DFT results

CH3CCHC adsorbed on Sc/Si-terminated ScSi(010) (axes c < a < b) | r²SCAN+rVV10//rev-vdW-DF2 (remark: the same calculation in rev-vdW-DF2 missed its lab check) | E_form using CH4 gas and H2 gas as references 4.55 eV
CH3C adsorbate on Al3Ta(110), Al-terminated | optB88-vdW//rev-vdW-DF2 (remark: the same calculation in rev-vdW-DF2 missed its lab check) | E_form using CH4 gas and H2 gas as references 1.98 eV
self-trapped-hole peroxide center with net charge +2 in amorphous Ga-Zn mixed oxide ([Ga]:[Zn] = 1:2), location: within a few Å of O (VBM site), original bonds: Zn 1.81 Å, Zn 1.89 Å, Zn 1.89 Å, Fermi level: CBM, reference: defect-free film | HSE06 hybrid DFT (remark: a learned potential made the glass; not checked against measurements, and a related check on crystals missed; one site in one model) | energy required to form the defect in charge state +2 4.03 eV
Mo((CH3)3CN)2 adsorbed on Si-terminated hexagonal MoSi2(10-11) | RPBE//rev-vdW-DF2 (remark: the same calculation in rev-vdW-DF2 missed its lab check) | ΔE_form (ref. Mo(s), CH4(g), NH3(g), H2(g)) 7.87 eV
CH3NCH adsorbed on Hf/N-terminated HfN(100) | optB88-vdW//rev-vdW-DF2 (remark: the same calculation in rev-vdW-DF2 missed its lab check; the program warned about an electronic state) | E_form (ref. CH4(g), NH3(g), H2(g)) 1.43 eV
isolated Rh adatom on an (110)-oriented fcc Rh surface, non-reconstructed surface | RPBE (remark: not checked against measurements) | energy of formation, E_f, measured from the bulk 0.48 eV
interstitial hydrogen near the interface of SiO2 with Si0.75Ge0.25(001) pseudomorphically strained to Si, 0.4 Å into the amorphous SiO2 from interface 1, bonded to 1 Si at charge +1, bonded to 1 Si at charge -1, Fermi level at the VBM of Si0.75Ge0.25, against H2 molecules | HSE06 hybrid DFT (remark: one site in one model; not checked against measurements) | formation energy of the +1 charge state -0.32 eV
MoHCp adsorbed on Mo/N-terminated β-Mo2N(001) | RPBE//rev-vdW-DF2 (remark: the same calculation in rev-vdW-DF2 missed its lab check) | E_form (ref. Mo(s), CH4(g), H2(g)) 6.00 eV
atomic Ru adsorbed on Ru(0001) precovered with 1.9 C6H6 per nm², 1.59 nm² surface supercell | rev-vdW-DF2 (remark: this method missed its lab check on clean surfaces) | formation energy against Ru(s) 1.58 eV
interstitial H near the interface of Al2O3 on As-terminated In0.5Ga0.5As(001), 5.0 Å into the amorphous Al2O3 from interface 1, the upper As-terminated (001) face of In0.5Ga0.5As against Al2O3, bonded to 1 O at charge +1, bonded to 2 Al at charge -1, Fermi level at the VBM of In0.5Ga0.5As, against H2 molecules | r2SCAN meta-GGA (remark: one site in one model; not checked against measurements) | formation energy of the +1 charge state 0.92 eV
interstitial Cl in amorphous InGaZnO4 (cooled at 270 K/ps), at a site where it rests at charge -1 as a chloride ion, with Cl bonded to Zn at 2.36 Å, In at 2.70 Å, Fermi level at the conduction band minimum, against ½Cl2 | HISS (remark: a learned potential made the glass; not checked against measurements; one site in one model; includes a lasting rearrangement of the glass) | energy required to form the defect in charge state -1 -1.28 eV
CHCHCHCHCH adsorbed on Ni/Si-terminated NiSi(111) | rev-vdW-DF2 (remark: this method missed its lab check) | E_form using CH4 gas and H2 gas as references 4.73 eV
CC(O)CHC(CF2)O on the (111) surface of copper | rev-vdW-DF2 (remark: this method missed its lab check) | formation energy ΔEf with respect to gaseous CH4, H2O, HF and H2 10.57 eV
CH3NCH adsorbate on TaSi2(10-12), Si-terminated | r²SCAN+rVV10//rev-vdW-DF2 (remark: the same calculation in rev-vdW-DF2 missed its lab check) | E_form (ref. CH4(g), NH3(g), H2(g)) 1.86 eV
substitutional nitrogen impurity (N_O) in amorphous In-Ga-Zn-O of composition In:Ga:Zn = 3:1:1, former O site (4 × In, originally 2.12, 2.24, 2.34, 2.37 Å), EF at CB edge, vs. 1/2 N2 and 1/2 O2 | DD-PBE0 (remark: a learned potential made the glass; not checked against measurements, and a related check on crystals missed; a single hole may be bound too weakly; one site in one model) | energy required to form the defect in charge state 0 4.85 eV
SiI3 adsorbate on (021)-oriented C49 TiSi2 terminated by its Si plane (lattice constants a < c < b) | optB88-vdW//rev-vdW-DF2 (remark: the same calculation in rev-vdW-DF2 missed its lab check; the surface itself rearranges; an adsorbate has partly split; some starts fell apart, so it may be short-lived) | E_form (ref. HI(g), SiH4(g), H2(g)) -3.45 eV
F on O's site in amorphous In-Ga-Zn oxide (In:Ga:Zn = 1:3:6), at an O site originally bonded to Zn at 1.97 Å, Zn at 1.97 Å, Zn at 1.98 Å, Zn at 2.07 Å, Fermi level at the conduction band minimum, against ½F2 and ½O2 | DD-PBE0 (remark: a learned potential made the glass; not checked against measurements; one site in one model; the ion has left its site, so it's more like an interstitial near a neutral vacancy) | energy required to form the defect in charge state -1 -0.21 eV
NH2NH adsorbed on Mo(110) in the presence of 1.7 preadsorbed ethylbenzene molecules per nm², 1.75 nm² cell, PhEt: ethylbenzene | rev-vdW-DF2 (remark: this method missed its lab check on clean surfaces; the search may have missed a lower arrangement of the layer) | E_form using NH3 gas and H2 gas as references -0.14 eV
adsorbed RhH on the Si-terminated (011) surface of MnP-type RhSi (axis convention b < a < c) | r²SCAN+rVV10//rev-vdW-DF2 (remark: the same calculation in rev-vdW-DF2 missed its lab check) | formation energy referenced to solid rhodium and H2 gas 0.19 eV
self-trapped-hole peroxide center with net charge +2 in amorphous In-Ga mixed oxide ([In]:[Ga] = 3:1), on atoms up to a few Å from a valence-band-edge O atom initially bound to Ga at 1.82 Å and to In at 2.06 and 2.10 Å, Fermi energy at the conduction band edge, with respect to the perfect film | HSE06 hybrid DFT (remark: a learned potential made the glass; not checked against measurements, and a related check on crystals missed; one site in one model) | energy required to form the defect in charge state +2 1.93 eV
interstitial F in a non-crystalline In-Ga-Zn mixed oxide (In:Ga:Zn = 1:1:4 by moles of metal), site where it relaxes to a fluoride ion in charge state -1, F coordinated to two Zn atoms at 1.96 and 2.03 Å, EF at the CBM, relative to ½F2 | HSE06 (relaxed in HSE06) (remark: a learned potential made the glass; not checked against measurements; one site in one model) | energy required to form the defect in charge state -1 -3.14 eV
interstitial F in a non-crystalline In-Ga-Zn mixed oxide (In:Ga:Zn = 2:1:2 by moles of metal), site where it relaxes to a fluoride ion in charge state -1, F coordinated to two In atoms at 2.13 and 2.32 Å, EF at the CBM, relative to ½F2 | r2SCAN meta-GGA (remark: a learned potential made the glass; not checked against measurements; one site in one model) | energy required to form the defect in charge state -1 -3.02 eV
O-site N in amorphous In-Ga mixed oxide ([In]:[Ga] = 1:2), O site, d(Ga–O) = 1.87, 1.88, 2.04 Å in the defect-free cell, EF = E_CBM, chemical potentials from ½N2 and ½O2 | r2SCAN meta-GGA (remark: a learned potential made the glass; not checked against measurements, and a related check on crystals missed; one site in one model) | energy required to form the defect in charge state +1 5.14 eV | energy required to form the defect in charge state -1 3.76 eV
Al(dmap) adsorbed on Al/Ni-terminated NiAl(110), dmap: 1-dimethylamino-2-propoxide | rev-vdW-DF2 (remark: this method missed its lab check) | formation energy referenced to solid Al and gas-phase CH4, H2O, NH3 and H2 1.93 eV